Calculated properties

- Pt3PdGe2Si2 (space group Pm): DFT (r2SCAN) formation energy -0.55 eV per atom
- AlAsGaSb (space group Pmm2, orthorhombic): DFT-PBE formation energy -0.27 eV per atom
- AgCo (space group P4/mmm, tetragonal): PET-OMat-S (machine-learned potential) formation energy 0.46 eV per atom
- Mg3CdZn2Te6 (space group Pm): PW91 (remark: doubtful: it includes the strain energy of another functional's geometry) formation energy -0.68 eV per atom
- NbRu2Ti (space group P4/mmm, tetragonal): revTPSS (remark: doubtful: it includes the strain energy of another functional's geometry) formation energy -0.46 eV per atom
- AgB2C2Li (space group P-3m1, trigonal): DFT-PBE formation energy -0.01 eV per atom
- BaMn4O12Sr3 (space group P-6m2, hexagonal): PBE+U formation energy -2.49 eV per atom
- Mn2As3O10 (space group P21/m): PBE+U formation energy -1.77 eV per atom
- potassium hexachlorotungstate(IV) (space group Fm-3m, cubic): PW91 formation energy -1.39 eV per atom [expt.: formation enthalpy -1380 kJ/mol (single crystal, 298 K)]
- AlAsPSb (space group P3m1, trigonal): DFT-PBE formation energy -0.12 eV per atom
- Co7CuTa4 (space group C2/m, monoclinic): PET-OMat-S (machine-learned potential) formation energy -0.17 eV per atom
- Ba4O15PbZr5 (space group Cmmm, orthorhombic): BLYP (remark: doubtful: it includes the strain energy of another functional's geometry) formation energy -3.36 eV per atom